First-principles data

## a-TiSi$_2$O$_6$, one HCl molecule, min.-energy site, 1 cell, d(center–nearest atom) = 2.96 Å in pristine glass, min. contact d(H···O) = 1.66 Å
PBE0-D3(BJ) on r²SCAN+rVV10 geometries results
remark: not checked against measurements; a learned potential made the glass; for the intact gas, which may also react with the glass
solution energy (from the free gas, negative if bound): -0.52 eV

## H-passivated AlN(0001), reaction InCH3(g) + H* → InH(CH3)* (insertion in a surface bond) at a surface Al atom, H adatoms at 0.75 per surface atom, 1.00 nm² cell
r²SCAN+rVV10 results
remark: not checked against measurements; other bonds change too
reaction energy (from the separated reactants to the product): -2.73 eV